When RuCuZn2 intermetallic (C2/m) is calculated with r²SCAN+rVV10, the density of states within about 0.4 eV of the Fermi energy is 0.529 states/eV per atom.

We ran r²SCAN on a (100) slab of TiPd7 intermetallic (I4/mmm) (7.7 Å slab) and found that its nearest-neighbor distance averaged over all atoms is 2.632 Å, its film thickness t from the outermost nuclear positions is 5.989 Å and its minimum interatomic distance is 2.520 Å.

When the (10-10) Zr6CN2 surface (P-31m) (9.8 Å slab) is calculated with r²SCAN, the nearest-neighbor distance averaged over all atoms is 2.189 Å, the film thickness t from the outermost nuclear positions is 8.169 Å and the minimum interatomic distance is 2.085 Å.

When a neutral ruthenium-site vacancy in TiNbWRu intermetallic (Pmmm) (32-atom supercell) is calculated with r²SCAN, the density of states within about 0.4 eV of the Fermi energy is 0.710 states/eV per atom.